Simulation summary

According to RPBE, ScAlTaNbO8 (Cm) (remark: doubtful: it includes the strain energy of another functional's geometry) has an energy relative to the composition-weighted average of Al2TaNbO8 and Sc2TaNbO8 in their Cm forms of 27.83 meV per atom.